Computed values

Calculations on α-CsCl [Pm-3m] (-0.75% biaxial strain in the (111) plane) with PET-MAD-S 1.6 (machine-learned potential) yield an energy relative to the unstrained cell of 0.642 meV/atom and a mean in-plane stress, positive in tension of -0.355 GPa. Calculations on K3O9Sb2Ta [No. 164] with PBE (remark: doubtful: the gap is so narrow that the bands may be inverted) yield a hole mass (harmonic mean over directions) of 1.276 m_e. Calculations on Ge3Si2Sn [No. 119] (+1.5% biaxial strain in the (001) plane, other dimensions held) with PET-OMat-S (machine-learned potential) yield an energy relative to the unstrained cell of 4.589 meV/atom and a mean in-plane stress, positive in tension of 1.937 GPa. Calculations on CuFeOS [P4/nmm] with PBE yield a density of states within about 0.2 eV of the Fermi level of 1.021 states/eV per atom, a spin polarisation near the Fermi level of -6.45 % and a largest spin moment on one atom of 3.375 μB. Calculations on Ni2GeSi [Pmn21] with PET-OMat-S (machine-learned potential) yield a lowest optical phonon at the zone centre (negative if imaginary) of 122.1 cm⁻¹. With LDA, we obtain for BN2Sc [No. 164] (remark: doubtful: it includes the strain energy of another functional's geometry) a formation energy of -0.69 eV per atom. Calculations on a sheet of InI with LDA yield a hole mass (harmonic mean over directions) of 0.225 m_e. Calculations on GeZrO4 [P4/nbm] with PBE yield a mean electron effective mass of 1.04 electron masses. Calculations on Al2N7Sc5 [No. 166] with PW91 yield a mean electron effective mass of 0.31 electron masses. Calculations on rock-salt lead selenide (+2% biaxial strain in the (001) plane, other dimensions held) with r²SCAN yield an energy relative to the unstrained cell of 9.239 meV/atom and a mean in-plane stress, positive in tension of 2.486 GPa. Calculations on lithium hexafluoroarsenate [No. 148] with LDA yield a volume of 10.4 Å³ per atom. With PET-OMat-S (machine-learned potential), we obtain for Al4CoNi [No. 166] a volume of 15.2 Å³ per atom. Calculations on alumina [No. 33] (+2% biaxial strain in the (001) plane) with r2SCAN+D3(BJ)-ATM yield a mean electron effective mass of 0.38 electron masses. Calculations on Ni3In2PBr [R3m] (+2% biaxial strain in the (0001) plane, other dimensions held) with PET-OMat-S (machine-learned potential) yield an energy relative to the unstrained cell of 6.374 meV/atom and a mean in-plane stress, positive in tension of 2.764 GPa. Calculations on Al4CuPt [No. 97] with LDA yield a density of states within about 0.2 eV of the Fermi level of 0.388 states/eV per atom. With PBE+D3(BJ), we obtain for BiSbSeTe2 [No. 11] a formation energy of -0.24 eV per atom. Calculations on Li5NiO8Si2 [No. 5] with PBE+U yield a lattice constant a of 7.329 Å, a lattice constant b of 7.415 Å, a lattice constant c of 6.268 Å and a β of the conventional cell of 90.20 °. Calculations on sodium chloride with HSE06@PBE yield a calculated band gap of 6.51 eV. When it is measured, the band gap is 9.0 eV (approximate, optical absorption). Calculations on Al2As5In4Sb [No. 1] with PET-OMat-S+D3(BJ) (machine-learned potential) yield a shear modulus (Hill average) of 25.79 GPa, a Young's modulus (Hill average) of 66.92 GPa, a Poisson's ratio (Hill average) of 0.297, a Vickers hardness (empirical estimate) of 3.894 GPa, a longitudinal speed of sound in a polycrystal of 4.193 km/s and a transverse speed of sound in a polycrystal of 2.252 km/s. With PBE, we obtain for HfO6Pb2Ti [No. 99] a bulk modulus of 91 GPa. Calculations on I2P2TaW [No. 187] with rev-vdW-DF2 yield a volume of 21.3 Å³ per atom. With MACE-MPA-0 (machine-learned potential), we obtain for CsKO [No. 216] (+0.8% biaxial strain in the (111) plane) an energy relative to the unstrained cell of -0.204 meV/atom and a mean in-plane stress, positive in tension of -0.109 GPa. With PBE+U, we obtain for Ag3F8Li2Mn [No. 1] a calculated gap between filled and empty bands at the mesh's k-points, which can be wider than the band gap (0 if under 0.1 eV) of 0.92 eV. Calculations on FeSbV [No. 216] (on the lattice of NbFeSb) with PET-OMat-S (machine-learned potential) yield a shear modulus (Hill average) of 42.94 GPa, a Young's modulus (Hill average) of 112.6 GPa, an elastic constant C11 of 203.6 GPa, an elastic constant C12 of 47.62 GPa, an elastic constant C44 of 28.15 GPa and a Poisson's ratio (Hill average) of 0.311.